DFT results

* a-SiO$_2$ with a surface OH coverage of 4.1 per nm², reaction OH* + AcOH → OAc* + H2O (AcOH = acetic acid), lateral cell area 1.45 nm², under 10 Pa of gas: transition-state theory on rev-vdW-DF2//r²SCAN+rVV10 (remark: this method missed its lab check on sticking probabilities; one patch of a glass that a learned potential made; the slab has a lower form) log10 of the site-normalized net reaction rate in s⁻¹ at 150 °C, with competing channels neglected -1.7, log10 of the site-normalized net reaction rate in s⁻¹ at 250 °C, with competing channels neglected -1.6, log10 of the site-normalized net reaction rate in s⁻¹ at 350 °C, with competing channels neglected -1.6, log10 of the site-normalized net reaction rate in s⁻¹ at 450 °C, with competing channels neglected -1.5